monoclinic tin selenide (space group #11), (100) surface by r2SCAN => surface energy 0.1 J/m²
RhAsSe (space group P213) by r2SCAN => shear modulus 92 GPa, Young's modulus 228 GPa
Pb3LaP3Se3S9 (space group R3c), temperature: 300 by Boltzmann equation in PET-MAD, on a structure that the potential relaxed and DFT didn't => share of the lattice thermal conductivity that is tunnelling between modes at 300 K by the Boltzmann equation in a learned potential 30.43 %, share of the heat-carrying phonons' scattering that is by four-phonon collisions at 300 K by the Boltzmann equation in a learned potential 9.5 %, free path beyond which half of the heat is carried at 300 K by the Boltzmann equation in a learned potential 23.7 nm, lattice thermal conductivity along a at 300 K by the Boltzmann equation in a learned potential 0.43 W/(m K), lattice thermal conductivity along b at 300 K by the Boltzmann equation in a learned potential 0.43 W/(m K), lattice thermal conductivity along c at 300 K by the Boltzmann equation in a learned potential 0.49 W/(m K)
tetragonal In2Rh2NbTaLi2 (space group #115) by HSEsol => volume 15 Å³ per atom
triclinic Zr8O15 (space group #1) by r2SCAN with independent particles and G0W0's gap => spread of the onset of absorption between polarisations 0.21 eV, electronic permittivity by independent particles 5.08, limiting solar efficiency of a film 500 nm thick 11.9 %, absorption coefficient at 230 nm 20.79 per μm
hexagonal scandium arsenide (space group #194), (20-21) surface by r2SCAN => work function 4.0 eV
CaGe3Si4 (space group P-3m1) by r2SCAN => net moment 0.0 μB per atom
cubic Co4YLu (space group #216), (100) surface by r2SCAN => surface energy 1.7 J/m²